First-principles data

DFT (r2SCAN) gives an O atom (bonded to 1 In and 2 Ga; 2.63 Å from the defect) at an O vacancy (charge +2; the missing O was bonded to 2 In and 1 Ga; nearest metals Ga at 2.3 Å, In at 2.5 Å, In at 2.5 Å, Ga at 2.6 Å and In at 2.9 Å) in indium gallium oxide (amorphous, 3 In per 1 Ga) (remark: such values missed their lab check; a learned potential made the glass) a nuclear quadrupole coupling constant C_Q of ¹⁷O of 4.34 MHz and an asymmetry parameter of the nuclear quadrupole interaction of 0.72.
PBEsol ΔSCF on r2SCAN+rVV10 geometries predicts that an O atom (bonded to C and Al, and to Hf of the surface) of intact adsorbed AlMe2(OiPr) on bare monoclinic HfO2(001) (coverage 0.95 per nm²) (remark: not checked against measurements; the surface is metastable, as it has a lower form; at best metastable, as a reacted form is lower; a bond of the surface opens) has an O 1s core-level shift (CLS) referenced to the O with bonded neighbors C and Al in the free Me2Al(OiPr) molecule of 0.71 eV.
HSE06-D3(BJ)//r2SCAN+rVV10 with a CCSD(T) cluster correction predicts that the reaction O-InMe2* + MeOH → O-InMe(OMe)* + CH4 (co-reactant's ligand exchange; following O-H* + InMe3 → O-InMe2* + CH4; the grafted In is bonded to one O and one OH of the surface) on low-cristobalite SiO2(101) carrying 4.9 single (Q³) SiOH groups per 100 Å² (cell area 1.63 nm²) (remark: not checked against measurements) has an E_ads before reaction (negative = bound) of -0.86 eV, a reaction energy from separated reactants to separated products of -0.96 eV, a pre-desorption reaction energy E_rxn (vs. separated reactants) of -1.08 eV and a desorption energy of the gaseous byproduct of 0.13 eV.
PBEsol on HSE06 geometries gives a complex of Y incorporated on the Al sublattice and N incorporated on the O sublattice in alpha-alumina (charge 0, spin 1/2, about C1 symmetry, nucleus: Al with 5 O at 1.83 to 1.99 Å and 1 N at 1.92 Å, 1.92 Å from the atom with the most spin) (remark: the isotropic part lacks core polarization) an isotropic ²⁷Al HFCC of -23.8 MHz and an axial part b of the aluminum-27 hyperfine interaction (A∥ = A_iso + 2b) of 1.21 MHz.
ωB97M-V/SMD//B3LYP-D4 gives aqueous-phase scission of the zirconium–oxygen bond in Zr(OH)3-OZr(OH)3 (a molecular model for ZrO2) by the OH⁻ ion (microsolvated by 3 additional H2O, c(etchant) = 1 mol/L, bond hydrolysis) (remark: this method missed its lab check; includes the metal's uptake of water; the metal may hold too few waters; forms with a further bridge, which can be much lower, were left out) a ΔG of the reactant complex vs. separated reactants (25 °C) of -119.1 kJ mol⁻¹ and a ΔG‡ (Zr–O cleavage, 25 °C, vs. separated reactants) of -71.8 kJ mol⁻¹.
RPBE//rev-vdW-DF2 predicts that the reaction Ta((CH3)3CN)(N(CH3)2)N* + H* → Ta((CH3)3CN)N* + HN(CH3)2* on N-terminated ε-TaN(10-11) (remark: the saddle is only one stage's, and another may be higher; DFT didn't follow the whole path) has an E_act vs. separately adsorbed reactants of 1.87 eV.
rev-vdW-DF2 predicts that the reaction Ru(C6H6)(tmm)* → Ru(tmm)* + C6H6* on Ru(0001) precovered with 3.1 tmm per nm² (1.59 nm² cell, tmm: trimethylenemethane) (remark: this method missed its lab check on clean surfaces' barriers; no saddle, and the path may rise further) has an energy barrier of the proposed pathway from the adsorbed reactant of 4.58 eV and an apparent barrier along the proposed path, referenced to the gas-phase reactant of 4.04 eV.
r2SCAN+rVV10 predicts that the band of the antisymmetric N-C stretch of CH3 bonded to N (mixed with the rock of CH3 bonded to N; one mode per cell) at the reacting site before the step O-H* + O-SiMe2(NMe2)* → (O)2SiMe2* + HNMe2 (earlier: SiMe2(NMe2)2 binds at O-H and loses NMe2 as HNMe2) on amorphous InGaZnO4 with 6.9 OH/nm² (1.2 nm² surface cell) (remark: such values missed their lab check in r2SCAN+rVV10; one small patch, and a learned potential made the glass) has a harmonic vibrational frequency of 1159 cm^-1.
DFT (r2SCAN) gives an extra Co atom in amorphous phosphosilicate with eight Si per P (most stable site in each amorphous cell, cell-averaged) (remark: not checked against measurements; the glass is a bond-switching model; charge or spin leaves the guest in some cells; an electronic state is unsure; inside a band) an E(+3/+2) - E_VBM of -1.36 eV.
optB88-vdW on rev-vdW-DF2 geometries predicts that an ordered monolayer of the carboxylic acid C8H8O2 (R-COOH → RCOO* + ½ H2, R = benzyl) on pristine TiN(100) (packing density 3.74 molecules/nm², 1 per supercell) (remark: not checked against measurements) has an average reaction energy per adsorbate (uncoated surface and gas as reference, negative = favourable) of -2.95 eV.
harmonic transition-state theory on RPBE//rev-vdW-DF2 predicts that the reaction Rh(EtCp)(cod)* → Rh(EtCp)* + cod* on Rh(211) (cod: 1,5-cyclooctadiene) (remark: an adsorbate's ring lies on the surface, and has nearly left its metal; the barrier may be far too high, as the path may not begin at the reactant's lowest pose; DFT didn't follow the whole path; the reactant is unbound in this method, so this means little) has a log10(k1/s⁻¹), forward step, T = 200 °C of 8.4, a log10(k1/s⁻¹), forward step, T = 300 °C of 9.1 and a log10(k1/s⁻¹), forward step, T = 400 °C of 9.6.
rev-vdW-DF2 gives Al(N(CH3)2)(iPr-amd) adsorbed on Al-terminated Ni2Al3(10-11) (iPr-amd: N,N'-diisopropylacetamidinate) a nearest-neighbor distance from adsorbate Al to surface Al of 2.52 Å, a nearest-neighbour C_ads–Al_surf distance of 2.07 Å, a nearest-neighbour N_ads–Al_surf distance of 2.03 Å, an internal Al-C bond length of the adsorbate of 2.52 Å, a largest C-C bond length inside the adsorbate of 1.53 Å and a largest Al-N bond length inside the adsorbate of 1.98 Å.
DFT-PBEsol predicts that the band of the O-H stretch of weakly hydrogen-bonded OH bonded to Si (2 modes per cell) at the reacting site after the step O-H* + SiMe3(NMe2) → O-SiMe3* + HNMe2 on Si0.5Ge0.5(100) in which the dimer Si carries OH and the dimer Ge carries H, alternating sides along the row (1.2 nm² surface cell) (remark: one random arrangement of the alloy; the product may have lower forms) has an average interatomic distance in the bonds that stretch of 0.977 Å.
DFT (r2SCAN) gives an In atom (bonded to 6 O; 3.53 Å from the defect) at an O vacancy holding two H (charge 0; as two H on metals; the missing O was bonded to 4 In; nearest metals In at 2.1 Å, In at 2.2 Å, In at 2.4 Å, In at 2.6 Å and In at 3.8 Å) in amorphous In-Ga-Zn-O (In:Ga:Zn = 3:1:1) (remark: not checked against measurements; a learned potential made the glass; the structure isn't a minimum in HSE06; with the core hole its sign may differ) an initial-state In 1s binding energy relative to the average for indium in the defect-free film of -0.23 eV and an initial-state indium 1s core-electron binding energy minus that of the same atom without the defect of -0.04 eV.
HISS predicts that a vacancy on the Y sublattice in cubic yttrium oxide (Y site in a shell of 6 O, mean radius 2.28 Å, charge states -1 and -2 with net moments of 0 μB and 1 μB respectively, the -2 state being metastable) (remark: one charge is never the lowest (negative U); a lower electronic state was found; from an extrapolated curve; such values missed their lab check) has an E_rel (q = -2, from the q = -1 geometry) of 5.10 eV.
DFT (r2SCAN) predicts that interstitial F at the Σ5 (310)[001] symmetric tilt grain boundary in fluorite CoSi2 (most stable interstitial site that displaces no host atom, one solute atom per 0.89 nm²) (remark: not checked against measurements) has a segregation energy from its most stable form, which pushes one Co off its site into an interstice, in bulk CoSi2 (negative if bound) of -1.30 eV.
r2SCAN+rVV10 gives the band of the Si-N stretch of NH2 bonded to Si (2 modes per cell) at the reacting site after the step N-H* + Si(nPr)Cl3 → N-Si(nPr)Cl2* + HCl on (0001) surface of β-Si3N4 bearing 6.0 NH2 and 6.0 NH per square nanometer (1.5 nm² surface cell) (remark: the product may have lower forms) an average interatomic distance in the bonds that stretch of 1.721 Å and a bond-projected interatomic force constant in Cartesian coordinates of 20.9 eV/Å².
hybrid DFT (HSE06) gives a complex of a C-on-Si antisite defect and Al incorporated on the Si sublattice in 4H-silicon carbide (4H polytype, charge 0, spin 1/2, on the quasi-cubic site of Si and the quasi-cubic site of Si, about C1 symmetry, nucleus: Si with 4 C at 1.87 to 1.94 Å, 1.94 Å from the atom with the most spin) (remark: the isotropic part lacks core polarization) a smallest-magnitude principal value of the ²⁹Si hyperfine tensor of 25.0 MHz, a middle principal silicon-29 HFC value by magnitude of 31.4 MHz and a largest-magnitude principal value of the ²⁹Si hyperfine tensor of 33.4 MHz.
HSE06 on r2SCAN geometries predicts that Au_i at the core of the undissociated 60° dislocation in silicon in Fd-3m (Burgers vector 1/2⟨110⟩, line along ⟨110⟩, glide plane (111), core structure: glide set, with a 5/7 ring and its core atoms paired along the line, one defect per 15.4 Å of line) (remark: not checked against measurements) has a thermodynamically stable defect charge state at the core, midgap Fermi level of 1 e, a thermodynamically stable defect charge state in bulk, midgap Fermi level of 1 e, an ε(+1/-1) − E_VBM,bulk at the core of 0.60 eV and an ε(+1/-1) − E_VBM in the bulk of 0.95 eV.
HSE06 on r2SCAN geometries predicts that an O atom (bonded to 4 Ga; 3.60 Å from the defect) at interstitial H (charge -1; as a hydroxyl; nearest metals Ga at 2.4 Å, Ga at 2.5 Å, Ga at 2.7 Å, Ga at 3.3 Å and Ga at 3.3 Å) in Ga2O3 in the amorphous phase (remark: such values missed their lab check; a learned potential made the glass; metals trap two of the electrons; includes a lasting rearrangement of the glass) has a nuclear quadrupole coupling constant C_Q of ¹⁷O of 3.38 MHz.
PBEsol + non-self-consistent spin-orbit coupling on rescaled r2SCAN geometries gives a freestanding 0.5-nm-thick (100)-oriented thin film of purple plague in Fm-3m (conduction along [011] at 300 K, 3 layers of atoms, each face ending in aluminum) (remark: not checked against measurements) a ballistic conductance per unit width of 6.09 G₀/nm, a ballistic conductance per unit cross-sectional area of 0.943 ×10¹⁵ S/m², a ballistic conductance per area normalized to the bulk value of 1.42 and a σ/σ_bulk (same constant τ) of 1.18.
r2SCAN+rVV10 predicts that polar orthorhombic (Pca21) ZrO2 with uncompensated vacancies on 3.12% of the O sites ((001) film at +2% biaxial strain, Zr32O62 cell, uniform polarization reversal with oxygen crossing the cation planes, through Pbcm) has a mean distance moved by the anions relative to the cations of 0.715 Å and an effective charge per anion over the polarization reversal path of -2.09 e.
r2SCAN on HSE06 geometries gives Be on C's site next to N on C's site in C in Fd-3m (charge +1, spin 1, about C3v symmetry, nucleus: Be with 1 N at 1.59 Å and 3 C at 1.71 Å, part of the defect, 1.71 Å from the atom with the most spin) an isotropic hyperfine coupling constant for ⁹Be of 3.35 MHz, a ⁹Be anisotropic hyperfine parameter b (A∥ = a + 2b) of 1.50 MHz, a ⁹Be nuclear quadrupolar coupling constant CQ of -0.40 MHz and a net unpaired spin inside the atomic Voronoi polyhedron of 0.178 electrons.
r2SCAN-D4/SMD//B3LYP-D4 with 12 explicit outer waters predicts that the dissociation of aqueous [Cr(C2H4NO2)(H2O)4]²⁺ into [Cr(C2H4NO2)(OH)(H2O)3]⁺ and H⁺ (ligand, in any protonation state: glycinate) (remark: the same calculation in ωB97M-V/SMD missed its lab check; the method's mean absolute error on like measurements is 2.6 log units) has a −log Ka at 25 °C of 1.9.